Computed values

## amorphous In-Ga-Zn oxide (In:Ga:Zn = 5:1:3), O atom (bonded to 2 Ga and 1 Zn at 1.82 to 2.05 Å), defect-free, quenched sample 2
r²SCAN with semicore states results
remark: such values missed their lab check; a learned potential made the glass
C_Q(¹⁷O): 5.74 MHz

## amorphous Ga-Zn mixed oxide with a molar Ga-to-Zn ratio of 2:1, O atom (bonded to 3 Ga at 1.84 to 1.95 Å), quenched, defect-free, sample ID 1
HSE06 on r²SCAN geometries results
remark: such values missed their lab check; a learned potential made the glass
C_Q(¹⁷O): 5.08 MHz

## amorphous In-Zn oxide (In:Zn = 1:5), O atom (bonded to 4 Zn; 2.98 Å from the defect) at an O vacancy (charge 0; the missing O was bonded to 4 Zn; nearest metals Zn at 1.4 Å, Zn at 1.7 Å, Zn at 2.1 Å, Zn at 2.5 Å and Zn at 3.6 Å)
DFT-r2SCAN results
remark: such values missed their lab check; a learned potential made the glass
C_Q(¹⁷O): 1.78 MHz
quadrupolar asymmetry parameter η_Q: 0.32

## non-crystalline In–Ga–Zn oxide with [In]:[Ga]:[Zn] = 1:1:4, O atom (bonded to 1 Ga and 2 Zn; 3.58 Å from the defect) at an O vacancy (charge 0; the missing O was bonded to 1 In and 3 Zn; nearest metals Zn at 1.5 Å, Zn at 1.7 Å, In at 1.9 Å, Zn at 2.5 Å and Zn at 3.6 Å)
DFT-r2SCAN results
remark: such values missed their lab check; a learned potential made the glass; the sign means little, as η is near 1
C_Q(¹⁷O): -4.68 MHz
quadrupolar asymmetry parameter η_Q: 0.98

## amorphous InGaZnO4 generated with a cooling rate of 270 K/ps, O atom (bonded to 1 In, 1 Ga and 2 Zn; 3.10 Å from the defect) at an O vacancy (charge 0; the missing O was bonded to 2 In and 2 Zn; nearest metals In at 1.4 Å, Zn at 2.0 Å, Zn at 2.0 Å, Zn at 3.3 Å and Ga at 3.3 Å)
LAK on r²SCAN geometries results
remark: such values missed their lab check; a learned potential made the glass; the structure isn't a minimum in HSE06; includes a lasting rearrangement of the glass
C_Q(¹⁷O): -1.98 MHz

## amorphous In-Ga oxide (In:Ga = 1:1), O atom (bonded to 4 In; 2.68 Å from the defect) at an O vacancy holding two H (charge 0; as two H on metals; the missing O was bonded to 1 In and 2 Ga; nearest metals Ga at 1.8 Å, In at 2.1 Å, Ga at 2.9 Å, Ga at 3.0 Å and Ga at 3.3 Å)
HSE06 on r²SCAN geometries results
remark: such values missed their lab check; a learned potential made the glass; includes a lasting rearrangement of the glass
C_Q(¹⁷O): -2.11 MHz

## amorphous In-Ga oxide (In:Ga = 3:1), O atom (bonded to 4 In at 2.10 to 2.31 Å) (the higher in coupling of 2 such), defect-free, quenched sample 4
HSE06 on r²SCAN geometries results
remark: such values missed their lab check; a learned potential made the glass
C_Q(¹⁷O): -2.07 MHz

## amorphous In-Ga-Zn oxide (In:Ga:Zn = 4:1:1), O atom (bonded to 3 In; to 4 In without the defect; 2.83 Å from the defect) at interstitial H (charge -1; as a hydroxyl; nearest metals In at 2.6 Å, In at 2.6 Å, Zn at 2.7 Å, In at 2.8 Å and In at 2.8 Å)
DFT-r2SCAN results
remark: such values missed their lab check; a learned potential made the glass; metals trap two of the electrons, and in HSE06 such forms are almost never as stable as charge +1; the sign means little, as η is near 1
C_Q(¹⁷O): 3.66 MHz
quadrupolar asymmetry parameter η_Q: 0.99

## non-crystalline In–Ga–Zn oxide with [In]:[Ga]:[Zn] = 1:1:2, O atom (bonded to 2 In and 2 Zn; 2.63 Å from the defect) at an O vacancy (charge +2; the missing O was bonded to 3 In and 1 Zn; nearest metals In at 2.1 Å, In at 2.2 Å, Zn at 2.4 Å, In at 2.8 Å and Zn at 3.5 Å)
LAK on r²SCAN geometries results
remark: such values missed their lab check; a learned potential made the glass; includes a lasting rearrangement of the glass
C_Q(¹⁷O): -3.08 MHz

## amorphous In-Zn mixed oxide with a molar In-to-Zn ratio of 1:2, O atom (bonded to 2 In and 2 Zn; 3.37 Å from the defect) at an O vacancy holding two H (charge +2; as one H on metal and a hydroxyl; the missing O was bonded to 2 In and 2 Zn; nearest metals Zn at 2.0 Å, In at 2.1 Å, In at 2.6 Å, Zn at 3.0 Å and Zn at 3.0 Å)
LAK on r²SCAN geometries results
remark: such values missed their lab check; a learned potential made the glass
C_Q(¹⁷O): 2.23 MHz

## amorphous In-Ga mixed oxide with a molar In-to-Ga ratio of 1:2, O atom (bonded to 2 In and 2 Ga at 1.87 to 2.28 Å), quenched, defect-free, sample ID 1
DFT-r2SCAN results
remark: such values missed their lab check; a learned potential made the glass
C_Q(¹⁷O): 2.50 MHz
quadrupolar asymmetry parameter η_Q: 0.70

## non-crystalline In–Ga–Zn oxide with [In]:[Ga]:[Zn] = 3:1:1, O atom (bonded to 3 In and 1 Zn; 2.66 Å from the defect) at interstitial H (charge -1; as a hydroxyl; nearest metals In at 2.4 Å, In at 2.5 Å, In at 2.9 Å, Ga at 2.9 Å and Ga at 3.3 Å)
LAK on r²SCAN geometries results
remark: such values missed their lab check; a learned potential made the glass; metals trap two of the electrons, and in HSE06 such forms are almost never as stable as charge +1
C_Q(¹⁷O): 3.13 MHz

## Ga2O3 in the amorphous phase, O atom (bonded to 3 Ga at 1.85 to 1.95 Å), quenched, defect-free, sample ID 2
LAK on r²SCAN geometries results
remark: such values missed their lab check; a learned potential made the glass
C_Q(¹⁷O): 4.22 MHz

## non-crystalline In–Ga–Zn oxide with [In]:[Ga]:[Zn] = 2:2:1, O atom (bonded to 2 In, 1 Ga and 1 Zn at 1.86 to 2.50 Å), quenched, defect-free, sample ID 8
HSE06 on r²SCAN geometries results
remark: such values missed their lab check; a learned potential made the glass
C_Q(¹⁷O): 6.10 MHz

## non-crystalline In–Ga–Zn oxide with [In]:[Ga]:[Zn] = 4:2:3, O atom (bonded to 4 In; 3.86 Å from the defect) at an O vacancy (charge +2; the missing O was bonded to 1 In, 1 Ga and 2 Zn; nearest metals Zn at 2.1 Å, In at 2.5 Å, Ga at 2.6 Å, Zn at 2.7 Å and Zn at 3.5 Å)
HSE06 on r²SCAN geometries results
remark: such values missed their lab check; a learned potential made the glass; includes a lasting rearrangement of the glass
C_Q(¹⁷O): 2.29 MHz

## non-crystalline In–Ga–Zn oxide with [In]:[Ga]:[Zn] = 1:4:1, O atom (neighbours Ga at 1.83 Å (which has 4 O), Zn at 1.95 Å (4 O), Ga at 1.96 Å (3 O); 2.96 Å from the defect) at an O vacancy holding one H (charge -1; as H on metal; the missing O was bonded to 1 In and 2 Ga; nearest metals Ga at 1.5 Å, In at 1.6 Å, Ga at 2.3 Å, Ga at 3.3 Å and Zn at 3.6 Å)
DFT-r2SCAN results
remark: such values missed their lab check; a learned potential made the glass; metals trap two of the electrons, and in HSE06 such forms are almost never as stable as charge +1
C_Q(¹⁷O): 6.23 MHz
quadrupolar asymmetry parameter η_Q: 0.50

## In2O3 in the amorphous phase, O atom (bonded to 4 In; 3.41 Å from the defect) at an O vacancy (charge +2; the missing O was bonded to 3 In; nearest metals In at 2.2 Å, In at 2.6 Å, In at 2.7 Å, In at 3.4 Å and In at 3.7 Å)
LAK on r²SCAN geometries results
remark: such values missed their lab check; a learned potential made the glass; includes a lasting rearrangement of the glass
C_Q(¹⁷O): -1.69 MHz

## non-crystalline In–Ga–Zn oxide with [In]:[Ga]:[Zn] = 3:1:2, O atom (bonded to 2 In and 1 Zn at 1.89 to 2.11 Å), quenched, defect-free, sample ID 1
LAK on r²SCAN geometries results
remark: such values missed their lab check; a learned potential made the glass
C_Q(¹⁷O): 3.09 MHz

## non-crystalline In–Ga–Zn oxide with [In]:[Ga]:[Zn] = 2:1:1, O atom (bonded to 3 In and 1 Ga; 2.95 Å from the defect) at interstitial H (charge +1; as a hydroxyl; nearest metals In at 2.6 Å, Ga at 2.6 Å, In at 2.7 Å, Ga at 2.8 Å and In at 2.8 Å)
DFT-r2SCAN results
remark: such values missed their lab check; a learned potential made the glass
C_Q(¹⁷O): -2.86 MHz
quadrupolar asymmetry parameter η_Q: 0.17

## amorphous In-Zn mixed oxide with a molar In-to-Zn ratio of 1:3, O atom (bonded to 4 Zn; 2.03 Å from the defect) at interstitial H (charge -1; as a hydroxyl; nearest metals Zn at 2.3 Å, Zn at 2.5 Å, Zn at 2.6 Å, In at 2.7 Å and Zn at 3.0 Å)
DFT-r2SCAN results
remark: such values missed their lab check; a learned potential made the glass; it may ionize in a larger cell; metals trap two of the electrons, and in HSE06 such forms are almost never as stable as charge +1
C_Q(¹⁷O): -2.41 MHz
quadrupolar asymmetry parameter η_Q: 0.69

## non-crystalline In–Ga–Zn oxide with [In]:[Ga]:[Zn] = 1:3:6, O atom (bonded to 2 In and 2 Zn; 2.92 Å from the defect) at an O vacancy holding one H (charge +1; as H on metal; the missing O was bonded to 2 In, 1 Ga and 1 Zn; nearest metals In at 1.8 Å, Zn at 2.2 Å, Ga at 2.2 Å, In at 2.5 Å and Zn at 3.4 Å)
DFT-r2SCAN results
remark: such values missed their lab check; a learned potential made the glass; includes a lasting rearrangement of the glass
C_Q(¹⁷O): -1.04 MHz
quadrupolar asymmetry parameter η_Q: 0.73

## non-crystalline In–Ga–Zn oxide with [In]:[Ga]:[Zn] = 5:1:6, O atom (bonded to 1 In and 2 Zn; 3.58 Å from the defect) at interstitial H (charge +1; as a hydroxyl; nearest metals Zn at 2.5 Å, In at 2.5 Å, Ga at 2.6 Å, Zn at 2.7 Å and Zn at 3.0 Å)
LAK on r²SCAN geometries results
remark: such values missed their lab check; a learned potential made the glass; includes a lasting rearrangement of the glass
C_Q(¹⁷O): -4.82 MHz

## amorphous In-Zn mixed oxide with a molar In-to-Zn ratio of 1:1, O atom (bonded to 3 In and 1 Zn; to 3 In and 2 Zn without the defect; 3.13 Å from the defect) at an O vacancy (charge +2; the missing O was bonded to 4 In; nearest metals In at 2.1 Å, In at 2.3 Å, In at 2.6 Å, In at 2.7 Å and Zn at 3.0 Å)
HSE06 on r²SCAN geometries results
remark: such values missed their lab check; a learned potential made the glass; includes a lasting rearrangement of the glass
C_Q(¹⁷O): 3.02 MHz

## amorphous In-Ga mixed oxide with a molar In-to-Ga ratio of 2:1, O atom (bonded to 3 In and 1 Ga; to 2 In and 1 Ga without the defect; 2.93 Å from the defect) at an O vacancy holding one H (charge -1; as H on metal; the missing O was bonded to 3 In and 1 Ga; nearest metals In at 1.7 Å, Ga at 2.2 Å, In at 2.2 Å, Ga at 2.5 Å and Ga at 3.5 Å)
DFT-r2SCAN results
remark: such values missed their lab check; a learned potential made the glass; metals trap two of the electrons, and in HSE06 such forms are almost never as stable as charge +1
C_Q(¹⁷O): 3.97 MHz
quadrupolar asymmetry parameter η_Q: 0.11

## amorphous In-Ga-Zn oxide (In:Ga:Zn = 2:1:2), O atom (bonded to 1 In and 3 Zn; 3.13 Å from the defect) at an O vacancy holding two H (charge +2; as one H on metal and a hydroxyl; the missing O was bonded to 1 In, 1 Ga and 2 Zn; nearest metals Zn at 1.8 Å, Zn at 2.0 Å, Ga at 2.2 Å, In at 2.9 Å and Zn at 3.3 Å)
DFT-r2SCAN results
remark: such values missed their lab check; a learned potential made the glass
C_Q(¹⁷O): -1.33 MHz
quadrupolar asymmetry parameter η_Q: 0.81

## non-crystalline In–Ga–Zn oxide with [In]:[Ga]:[Zn] = 1:3:2, O atom (bonded to 2 Ga and 1 Zn; 3.72 Å from the defect) at interstitial H (charge -1; as a hydroxyl; nearest metals Zn at 2.4 Å, In at 2.7 Å, Ga at 2.7 Å, Zn at 2.7 Å and In at 2.8 Å)
HSE06 on r²SCAN geometries results
remark: such values missed their lab check; a learned potential made the glass; metals trap two of the electrons, and in HSE06 such forms are almost never as stable as charge +1; includes a lasting rearrangement of the glass
C_Q(¹⁷O): -3.23 MHz